With r2SCAN, we obtain for O vacancy with added N near the amorphous SiO2/amorphous InGaZnO4 interface (0.3 Å into the amorphous SiO2 from interface 1) (remark: one site in one model; the passivant doesn't stay bonded at the defect; includes a wider rearrangement of the stack; an unsure charge correction; its depth differs with its charge; the same calculation in HSE06 missed its lab check) a transition level above valence band of amorphous InGaZnO4 (+5/+1) of 0.83 eV.